Relaxed structures from a DFT study of the aqueous cleavage of the Ti-O bond of Ti(OH)3-OTi(OH)3 (a cluster model of TiO2) by acetic acid; 3 further explicit waters

They can include metastable forms and fragments. Learned potentials proposed many of the starting structures.

An intermediate (2 C, 16 H, 12 O and 2 Ti atoms, singlet), relaxed in B3LYP-D4 in a continuum of water:
32
pbc="F F F"
O -3.678 0.375 2.069
Ti -2.02 -0.266 1.645
O -0.805 1.034 2.125
O -1.622 -1.842 2.542
O -1.861 -0.635 -0.068
Ti -0.83 -0.702 -1.663
O 0.25 -2.341 -0.977
O -1.416 1.292 -1.976
O -1.724 -1.455 -2.821
O 1.149 0.382 -0.67
C 1.62 0.311 -1.835
C 3.01 0.756 -2.172
O 0.873 -0.182 -2.758
O 1.806 0.194 1.887
O 0.892 -2.416 1.539
O -0.925 2.868 0.061
H -4.451 0.357 1.483
H 0.158 0.804 2.153
H -1.838 -1.969 3.479
H -0.078 -3.219 -1.224
H -1.11 1.725 -2.789
H 2.616 0.592 2.239
H -1.237 1.931 -1.213
H 2.997 1.366 -3.088
H 3.457 1.317 -1.343
H 3.62 -0.138 -2.38
H 1.343 -1.565 1.741
H 1.794 0.375 0.915
H 0.019 -2.331 1.989
H 0.516 -2.38 0.007
H -0.878 2.273 0.85
H -1.645 3.489 0.253

An intermediate (2 C, 16 H, 12 O and 2 Ti atoms, singlet), relaxed in B3LYP-D4 in a continuum of water:
32
pbc="F F F"
O -1.156 -0.888 3.447
Ti -1.957 -0.1 1.962
O -3.235 -1.167 1.288
O -2.652 1.59 2.331
O -0.668 0.154 0.787
Ti 0.244 -0.007 -0.846
O 1.235 -1.637 -0.046
O -0.021 2.052 -1.04
O -0.779 -0.692 -1.954
O 1.965 0.343 -1.794
C 3.147 -0.174 -1.911
C 4.088 0.548 -2.837
O 3.492 -1.205 -1.302
O -3.126 -1.89 -1.28
O 1.214 -1.997 2.576
O -2.009 3.2 0.197
H -1.657 -1.441 4.068
H -3.234 -1.486 0.337
H -3.564 1.709 2.643
H 2.173 -1.654 -0.398
H -0.798 2.506 -0.576
H -2.267 -1.486 -1.567
H 0.109 2.476 -1.903
H 3.652 0.57 -3.849
H 4.194 1.593 -2.505
H 5.07 0.061 -2.865
H 1.938 -1.523 3.013
H -3.012 -2.844 -1.408
H 0.386 -1.605 2.951
H 1.251 -1.751 0.952
H -1.759 4.074 0.535
H -2.265 2.673 0.995

An intermediate (2 C, 16 H, 12 O and 2 Ti atoms, singlet), relaxed in B3LYP-D4 in a continuum of water:
32
pbc="F F F"
O -0.91 -2.433 1.064
Ti -2.113 -0.999 0.894
O -3.899 -1.321 0.539
O -1.675 0.588 1.842
O -1.477 -0.436 -0.651
Ti 0.121 -0.172 -1.681
O 0.804 -1.998 -0.906
O -0.268 1.896 -1.713
O -0.29 -0.591 -3.22
O 2.076 0.261 -1.884
C 3.201 -0.151 -1.399
C 4.393 0.731 -1.664
O 3.309 -1.211 -0.749
O 0.961 0.612 0.825
O -2.798 -1.779 2.955
O -1.593 2.828 0.333
H -1.004 -3.131 1.73
H -4.251 -1.115 -0.342
H -1.904 0.659 2.782
H 0.3 -2.285 -0.094
H 0.477 2.489 -1.899
H -2.151 -1.73 3.677
H -0.775 2.284 -0.926
H 4.233 1.702 -1.168
H 5.318 0.275 -1.291
H 4.476 0.926 -2.745
H 0.127 0.735 1.323
H 1.338 1.499 0.742
H -3.607 -1.371 3.304
H 1.775 -1.89 -0.689
H -1.702 2.042 0.931
H -2.492 3.086 0.079

An intermediate (2 C, 16 H, 12 O and 2 Ti atoms, singlet), relaxed in B3LYP-D4 in a continuum of water:
32
pbc="F F F"
O 3.388 -1.17 -1.948
Ti 1.964 -1.587 -0.869
O 0.749 -2.05 -2.231
O -0.339 1.749 -1.129
O 1.742 0.026 -0.05
Ti 0.855 1.434 0.666
O 1.421 1.262 2.418
O -0.501 3.061 1.322
O -1.44 -0.434 -2.136
O -2.577 1.521 1.536
C -2.067 0.402 1.328
C -2.889 -0.858 1.413
O -0.819 0.245 1.028
O 0.199 -2.149 0.398
O 2.792 -2.962 0.059
O 1.926 2.809 0.064
H 3.85 -1.804 -2.518
H 1.095 -2.058 -3.137
H -0.772 0.939 -1.535
H 1.435 2.013 3.031
H -1.391 2.617 1.467
H -1.775 -0.323 -3.038
H -0.254 3.462 2.17
H -2.435 -1.542 2.146
H -2.871 -1.367 0.437
H -3.924 -0.636 1.699
H -0.449 -2.737 -0.019
H -0.291 -1.323 0.652
H 2.274 -3.407 0.748
H -0.677 -1.063 -2.213
H 1.638 3.735 0.084
H 0.144 2.193 -1.843

An intermediate (2 C, 16 H, 12 O and 2 Ti atoms, singlet), relaxed in B3LYP-D4 in a continuum of water:
32
pbc="F F F"
O -3.23 -1.289 0.075
Ti -1.572 -1.401 -0.689
O -1.673 -1.63 -2.478
O -0.62 -2.656 0.13
O -0.584 0.169 -0.313
Ti 1.09 0.273 0.917
O 2.2 -0.534 2.191
O 1.55 1.865 0.889
O -0.439 0.16 2.363
O 1.917 -2.765 -0.49
C 2.453 -1.734 -0.948
C 3.592 -1.825 -1.93
O 2.083 -0.541 -0.627
O 0.087 4.094 0.437
O -1.904 2.453 -0.317
O -2.886 0.952 1.816
H -4.045 -1.188 -0.446
H -1.153 -2.237 -3.03
H -2.36 2.733 -1.125
H 2.047 -1.466 2.413
H -3.166 0.161 1.31
H -0.214 0.347 3.287
H 0.376 -2.722 -0.046
H 3.831 -2.868 -2.17
H 4.477 -1.325 -1.505
H 3.321 -1.282 -2.849
H -1.083 1.043 -0.388
H 0.501 4.612 -0.27
H -1.23 3.157 -0.109
H 0.702 3.333 0.597
H -2.691 1.612 1.114
H -1.376 0.495 2.191

An intermediate (2 C, 16 H, 12 O and 2 Ti atoms, singlet), relaxed in B3LYP-D4 in a continuum of water:
32
pbc="F F F"
O 0.626 -2.509 0.203
Ti 1.295 -1.112 1.27
O 2.316 0.667 2.227
O -0.098 -1.002 2.455
O 0.518 0.396 0.201
Ti -0.126 0.834 -1.693
O 0.174 2.632 -1.483
O -0.722 -1.314 -1.744
O -0.875 0.906 -3.367
O -2.003 0.941 -0.8
C -2.441 1.102 0.395
C -3.94 1.132 0.559
O -1.686 1.211 1.393
O 1.595 0.209 -2.229
O 2.855 -0.772 -0.206
O 2.543 -2.041 2.246
H 1.265 -3.11 -0.21
H 1.842 1.504 2.093
H -0.843 -0.386 2.317
H 0.559 3.013 -0.679
H -1.672 -1.431 -1.591
H -1.202 0.17 -3.905
H -0.186 0.819 0.765
H -4.333 0.122 0.354
H -4.224 1.431 1.576
H -4.387 1.814 -0.179
H -0.264 -1.831 -1.021
H 1.671 -0.213 -3.098
H 2.454 -0.427 -1.068
H 3.384 -1.554 -0.428
H 2.45 0.59 3.185
H 3.454 -1.788 2.461

An intermediate (2 C, 16 H, 12 O and 2 Ti atoms, singlet), relaxed in B3LYP-D4 in a continuum of water:
32
pbc="F F F"
O -1.925 3.276 0.066
Ti -1.624 1.611 0.751
O -2.953 1.607 2
O -0.094 1.982 1.775
O -1.287 -0.418 1.117
Ti 0.251 -1.65 0.835
O 1.102 -0.272 2.286
O 0.093 -2.979 1.795
O -0.374 -2.232 -0.879
O 2.222 0.372 -0.748
C 2.768 -0.71 -0.453
C 4.198 -0.991 -0.838
O 2.168 -1.653 0.195
O -1.595 -0.536 -2.44
O -3.09 0.797 -0.696
O -0.287 1.267 -0.915
H -1.489 3.676 -0.703
H -3.163 0.895 2.623
H -2.698 0.237 -1.419
H 0.744 0.658 2.158
H -0.642 0.71 -1.647
H -1.665 -0.786 -3.372
H 0.446 2.755 1.549
H 4.639 -0.146 -1.381
H 4.784 -1.198 0.071
H 4.234 -1.897 -1.462
H -2.096 -0.875 1.394
H 2.067 -0.203 2.336
H -3.757 0.242 -0.261
H -1.149 -1.289 -1.945
H 0.637 0.931 -0.752
H -0.466 -3.183 -1.04

The products' complex (2 C, 16 H, 12 O and 2 Ti atoms, singlet), relaxed in B3LYP-D4 in a continuum of water:
32
pbc="F F F"
O 2.726 -1.997 1.23
Ti 1.802 -0.593 1.882
O 2.381 1.014 1.131
O 2.101 -0.565 3.685
O 0.074 -0.723 1.45
Ti -0.405 0.511 -1.702
O -0.602 1.292 -3.327
O -1.337 -1.01 -1.716
O 1.264 -0.361 -1.782
O -1.82 1.483 -0.692
C -2.345 1.558 0.482
C -3.533 2.477 0.607
O -1.919 0.924 1.468
O 0.773 1.967 -0.688
O 1.779 -2.896 -1.134
O -0.76 -2.946 0.016
H 2.465 -2.422 0.368
H 3.311 1.284 1.085
H 1.528 -0.118 4.328
H -1.385 1.14 -3.883
H -1.211 -1.796 -1.104
H 2.081 0.146 -1.664
H -0.691 -0.058 1.428
H -4.326 2.137 -0.077
H -3.912 2.5 1.636
H -3.242 3.491 0.291
H 0.278 2.698 -0.287
H 1.429 1.646 0.008
H 2.289 -3.37 -1.807
H 1.61 -1.98 -1.491
H 0.096 -3.183 -0.403
H -0.499 -2.252 0.664

The products' complex (2 C, 16 H, 12 O and 2 Ti atoms, singlet), relaxed in B3LYP-D4 in a continuum of water:
32
pbc="F F F"
O -0.883 1.441 -1.034
Ti -0.145 0.315 -2.251
O 1.355 -0.614 -3.744
O -1.162 0.649 -3.757
O -0.718 -1.283 -1.747
Ti 0.155 -1.834 2.017
O -1.091 -2.231 0.614
O 0.311 -3.24 2.871
O 1.66 -1.554 0.858
O -0.577 0.731 1.541
C -1.401 0.422 2.437
C -2.524 1.337 2.836
O -1.31 -0.722 3.019
O 1.456 -0.678 3.48
O 1.644 0.088 -1.112
O 1.184 2.178 -2.897
H -0.825 1.256 -0.062
H 1.351 -0.227 -4.634
H 2.087 0.905 -0.838
H -1.57 -3.072 0.621
H 0.692 3.012 -2.824
H 1.715 0.198 3.154
H -1.039 1.439 -4.306
H -3.454 0.957 2.38
H -2.661 1.324 3.927
H -2.346 2.359 2.481
H -0.878 -1.672 -0.816
H 1.037 -0.515 4.341
H 1.656 -0.555 -0.317
H 2.276 -0.573 -3.439
H 1.493 2.143 -3.817
H 2.512 -1.985 1.017

The products' complex (2 C, 16 H, 12 O and 2 Ti atoms, singlet), relaxed in B3LYP-D4 in a continuum of water:
32
pbc="F F F"
O 2.241 -1.273 0.057
Ti 0.882 -1.444 1.407
O 1.124 0.818 1.423
O 2.964 -1.186 2.729
O -0.587 -1.32 0.311
Ti -0.058 0.836 -2.233
O -0.931 -1.117 -2.274
O 0.037 1.447 -3.755
O 1.645 -0.377 -2.237
O -1.889 1.429 -1.686
C -2.581 1.396 -0.595
C -3.841 2.224 -0.604
O -2.255 0.736 0.41
O 0.819 1.932 -0.978
O 0.133 -1.126 3.074
O 1.035 -3.284 1.592
H 1.637 -1.125 -2.855
H 0.467 1.252 1.988
H 3.133 -0.24 2.865
H -1.885 -1.134 -2.454
H 3.149 -1.052 0.313
H 1.912 -0.753 -1.315
H -1.189 -0.523 0.398
H -3.584 3.276 -0.799
H -4.488 1.889 -1.43
H -4.38 2.141 0.348
H 1.387 2.674 -1.233
H 1.05 1.262 0.53
H -0.822 -1.432 -1.326
H 0.517 -0.592 3.784
H 2.837 -1.544 3.622
H 1.52 -3.789 0.92

The reactants' complex (2 C, 16 H, 12 O and 2 Ti atoms, singlet), relaxed in B3LYP-D4 in a continuum of water:
32
pbc="F F F"
O 1.978 -1.538 -1.93
Ti 0.444 -1.628 -0.921
O -0.295 -3.284 -0.931
O -0.722 -0.409 -1.648
O 0.809 -1.126 0.761
Ti 1.128 0.358 1.786
O 1.358 -0.084 3.545
O -0.303 1.479 1.569
O 2.622 1.147 1.187
O -2.379 0.201 0.606
C -2.672 -0.907 1.284
C -3.619 -1.815 0.557
O -2.18 -1.151 2.377
O -0.155 3.519 -0.117
O 3.152 0.889 -1.436
O 0.672 1.985 -2.19
H 2.411 -2.291 -2.363
H -0.312 -3.904 -0.184
H -1.465 -0.131 -1.074
H 0.62 -0.343 4.119
H -0.234 2.295 0.985
H 2.896 1.091 0.229
H -1.636 0.718 1.061
H -4.016 -2.58 1.235
H -3.06 -2.308 -0.256
H -4.435 -1.239 0.098
H 0.544 4.154 0.102
H 0.181 3.019 -0.909
H 4.03 1.043 -1.815
H 2.897 -0.034 -1.679
H 1.593 1.709 -1.994
H 0.149 1.164 -2.052

The reactants' complex (2 C, 16 H, 12 O and 2 Ti atoms, singlet), relaxed in B3LYP-D4 in a continuum of water:
32
pbc="F F F"
O 2.079 -0.041 -1.024
Ti 0.974 1.401 -1.465
O 1.422 2.624 -2.763
O 1.25 2.437 -0.005
O -0.798 0.937 -1.149
Ti -1.734 -0.502 -0.653
O -1.817 0.096 1.391
O -1.392 -1.421 -2.261
O -2.591 -2.383 0.17
O 0.379 1.132 2.235
C 1.226 0.259 2.627
C 2.522 0.762 3.224
O 1.041 -0.981 2.495
O -0.021 -1.507 0.15
O 0.648 -0.019 -3.312
O -3.472 0.047 -0.842
H 2.603 0.035 -0.21
H 1.591 2.419 -3.695
H -2.547 0.701 1.592
H -0.958 0.529 1.747
H -1.596 -2.363 -2.364
H 0.315 0.449 -4.093
H -3.375 -2.737 -0.28
H 2.347 1.648 3.85
H 3.179 1.065 2.391
H 3.03 -0.022 3.8
H 0.253 -1.351 1.106
H 0.774 -1.225 -0.359
H -1.969 -3.124 0.25
H -0.082 -0.643 -3.052
H 0.96 2.093 0.878
H -4.241 -0.317 -0.377

The reactants' complex (2 C, 16 H, 12 O and 2 Ti atoms, singlet), relaxed in B3LYP-D4 in a continuum of water:
32
pbc="F F F"
O 0.962 1.264 -0.12
Ti 0.395 0.677 1.939
O 1.134 2.232 2.544
O 0.022 -1.188 0.926
O -1.316 1.206 1.463
Ti -2.534 1.083 0.151
O -1.473 1.934 -1.13
O -3.972 1.932 0.923
O -2.515 -0.793 0.121
O 3.335 -1.539 -0.092
C 2.674 -1.622 -1.166
C 3.278 -2.337 -2.354
O 1.503 -1.137 -1.299
O 0.009 -0.097 3.548
O -3.967 0.893 -1.627
O 2.347 -0.163 1.838
H 0.169 1.599 -0.611
H 1.685 2.839 2.026
H 0.568 -1.276 0.095
H -1.752 2.092 -2.044
H -0.924 -1.217 0.619
H -3.007 -1.296 -0.546
H -4.78 2.173 0.443
H 3.255 -1.674 -3.232
H 2.659 -3.217 -2.594
H 4.309 -2.659 -2.156
H 1.257 0.469 -0.631
H -0.63 -0.815 3.675
H -3.621 0.418 -2.4
H -4.818 0.471 -1.426
H 2.7 -0.716 1.049
H 3.049 0.465 2.068

An intermediate (2 C, 16 H, 12 O and 2 Ti atoms, singlet), relaxed in B3LYP-D4 in a continuum of water:
32
pbc="F F F"
O -0.081 -2.089 1.881
Ti -1.274 -0.606 1.893
O -2.892 -1.485 1.977
O -1.132 -0.15 3.686
O -1.211 -0.493 -0.009
Ti -0.343 -0.659 -1.531
O 0.941 -2.118 -0.526
O -1.092 0.777 -2.463
O -1.055 -2.061 -2.505
O 1.301 0.613 -0.837
C 2.026 0.317 -1.845
C 3.426 0.825 -1.965
O 1.507 -0.449 -2.713
O 0.583 0.729 1.767
O -2.213 1.354 1.638
O -1.745 2.697 -0.628
H 0.519 -2.207 2.633
H -3.345 -1.603 2.827
H -0.674 0.61 4.073
H 0.96 -3.006 -0.912
H -1.083 -2.966 -2.161
H 1.009 0.721 0.881
H -0.8 1.015 -3.356
H 3.772 0.783 -3.005
H 3.498 1.847 -1.568
H 4.073 0.177 -1.35
H -2.016 1.855 0.794
H 1.274 0.48 2.399
H -2.088 1.979 2.368
H 0.623 -2.216 0.425
H -0.971 3.272 -0.528
H -1.496 2.056 -1.342
